DFT results

r2SCAN+rVV10 run on 2H-WS2 (P63/mmc) substitutionally doped with chlorine to 5.7×10²⁰ cm⁻³ (1.56% of the sulfur sites), bulk layered crystal, periodic array of neutral dopants, at the undoped r2SCAN+rVV10 lattice, a competing form, site symmetry 3m (remark: not checked against measurements) finished: energy relative to the preferred form with site symmetry m = 0.04 eV, mean nearest-neighbor distance of Cl = 2.509 Å, displacement of Cl from the lattice site = 0.11 Å